compound & space group & system & theory & remark & result \\
\hline
ZnNi$_{2}$Lu$_{2}$ & Immm & (001) surface plane & RPBE & - & adsorption energy of H by RPBE -0.31 eV \\
VFe6Ge & P4/mmm & (001) surface & RPBE & - & adsorption energy of H by RPBE -0.36 eV; adsorption energy of CH3 by RPBE 0.70 eV; adsorption energy of H less that of CH3 by RPBE -1.06 eV \\
TiW2Re & Immm & (112) surface & RPBE & - & adsorption energy of H by RPBE -0.754 eV \\
Zr$_{3}$O & R-3c & (0001) surface plane, slab: large & RPBE & - & adsorption energy of H by RPBE -1.05 eV \\
Pd$_{5}$Se$_{4}$ & P2$_{1}$/c & (10-2) surface plane & RPBE & - & adsorption energy of H by RPBE 0.10 eV; adsorption energy of OH by RPBE 1.04 eV; adsorption energy of H less that of OH by RPBE -0.94 eV \\
FeMn$_{2}$Ge$_{3}$ & Cmmm & (001) surface plane & RPBE & - & adsorption energy of H by RPBE -0.75 eV; adsorption energy of N by RPBE -0.57 eV; adsorption energy of H less that of N by RPBE -0.188 eV \\
Co$_{4}$Fe & I4/m & (121) surface plane, slab: large & RPBE & - & adsorption energy of H by RPBE -0.47 eV; adsorption energy of N by RPBE -0.31 eV; adsorption energy of H less that of N by RPBE -0.162 eV \\
Fe5GaAl4 & P4/mmm & (001) surface & RPBE & - & adsorption energy of H by RPBE -0.13 eV; adsorption energy of OH by RPBE -0.24 eV; adsorption energy of H less that of OH by RPBE 0.11 eV \\
CuGeAsS & Pmn2$_{1}$ & (010) surface plane & RPBE & - & adsorption energy of H by RPBE 0.48 eV \\
MnCu4 & I4/m & (121) surface, slab: large & RPBE & - & adsorption energy of H by RPBE -0.29 eV; adsorption energy of N by RPBE 1.07 eV; adsorption energy of H less that of N by RPBE -1.354 eV \\
InSr & Fdd2 & (010) surface plane & RPBE & - & adsorption energy of H by RPBE -0.10 eV; adsorption energy of OH by RPBE -1.50 eV; adsorption energy of H less that of OH by RPBE 1.41 eV \\
Ga$_{9}$Co$_{2}$Sc$_{3}$ & Immm & (001) surface plane & RPBE & - & adsorption energy of H by RPBE -0.04 eV; adsorption energy of OH by RPBE -1.01 eV; adsorption energy of H less that of OH by RPBE 0.97 eV \\
full-Heusler SnNbNi$_{2}$ & - & (110) surface plane & RPBE & - & adsorption energy of H by RPBE -0.66 eV; adsorption energy of OH by RPBE -1.017 eV; adsorption energy of H less that of OH by RPBE 0.35 eV \\
InNiSb & F-43m & (111) surface plane & RPBE & relaxed again to a volume 8% larger than its try's & adsorption energy of H by RPBE 0.17 eV; adsorption energy of OH by RPBE 0.34 eV; adsorption energy of H less that of OH by RPBE -0.17 eV \\
Zr6O2N & P-31m & (0001) surface, slab: large & RPBE & - & adsorption energy of H by RPBE -0.804 eV \\
Ni$_{12}$Mn$_{3}$Sb & P4/mmm & (114) surface plane, slab: large & RPBE & - & adsorption energy of H by RPBE -0.60 eV; adsorption energy of CO by RPBE -1.62 eV; adsorption energy of H less that of CO by RPBE 1.02 eV \\
In$_{5}$CoY & P4/mmm & (112) surface plane & RPBE & - & adsorption energy of H by RPBE -0.33 eV; adsorption energy of OH by RPBE -0.97 eV; adsorption energy of H less that of OH by RPBE 0.64 eV \\
Ru$_{7}$W & Fm-3m & (111) surface plane & RPBE & - & adsorption energy of H by RPBE -0.52 eV; adsorption energy of CO by RPBE -1.70 eV; adsorption energy of H less that of CO by RPBE 1.18 eV \\
Ho2Hg3Pb3 & Pmmm & (112) surface & RPBE & - & adsorption energy of H by RPBE 0.13 eV \\
hexagonal TlY$_3$N$_2$ & P6$_3$/mmc, hexagonal & (0001) surface & RPBE & - & adsorption energy of H by RPBE -1.22 eV \\
Pt2Si3 & P63/mmc & (0001) surface, slab: large & RPBE & - & adsorption energy of H by RPBE -0.46 eV \\
Ga$_{2}$Co$_{5}$Mn & P4/mmm & (112) surface plane, slab: large & RPBE & - & adsorption energy of H by RPBE -0.63 eV; adsorption energy of S by RPBE -1.75 eV; adsorption energy of H less that of S by RPBE 1.12 eV \\
CoFeMn$_{2}$ & F-43m & (110) surface plane & RPBE & - & adsorption energy of H by RPBE -0.53 eV; adsorption energy of Cl by RPBE -1.42 eV; adsorption energy of H less that of Cl by RPBE 0.89 eV \\
Tl$_{3}$Sc & Pm-3m & (111) surface plane & RPBE & relaxed again to a volume 9% larger than its try's & adsorption energy of H by RPBE -0.15 eV; adsorption energy of OH by RPBE -1.36 eV; adsorption energy of H less that of OH by RPBE 1.21 eV \\
TiZr$_{3}$N$_{4}$ & R-3m & (01-18) surface plane & RPBE & - & adsorption energy of H by RPBE -0.07 eV; adsorption energy of OH by RPBE -1.312 eV; adsorption energy of H less that of OH by RPBE 1.25 eV \\
Ta8Sn & C2/m & (001) surface, slab: large & RPBE & - & adsorption energy of H by RPBE -0.81 eV; adsorption energy of OH by RPBE -1.607 eV; adsorption energy of H less that of OH by RPBE 0.79 eV \\
GaZnGeAs$_{3}$ & P222$_{1}$ & (310) surface plane, slab: large & RPBE & - & adsorption energy of H by RPBE -0.48 eV \\
Pd6P & P21/c & (010) surface & RPBE & - & adsorption energy of H by RPBE -0.384 eV; adsorption energy of CO by RPBE -1.30 eV; adsorption energy of H less that of CO by RPBE 0.92 eV \\
Li15Sn4 & I-43d & (110) surface & RPBE & - & adsorption energy of H by RPBE -0.49 eV; adsorption energy of OH by RPBE -2.08 eV; adsorption energy of H less that of OH by RPBE 1.60 eV \\
Mg3Ni2Ga & Fd-3m & (110) surface & RPBE & - & adsorption energy of H by RPBE -0.42 eV; adsorption energy of CO by RPBE -1.41 eV; adsorption energy of H less that of CO by RPBE 1.00 eV \\
PbPd$_{6}$Hf & P4/mmm & (001) surface plane & RPBE & - & adsorption energy of H by RPBE -0.23 eV; adsorption energy of S by RPBE -1.45 eV; adsorption energy of H less that of S by RPBE 1.22 eV \\
AlY$_{3}$ & Pm-3m & (100) surface plane & RPBE & - & adsorption energy of H by RPBE -1.03 eV; adsorption energy of N by RPBE -2.93 eV; adsorption energy of H less that of N by RPBE 1.898 eV \\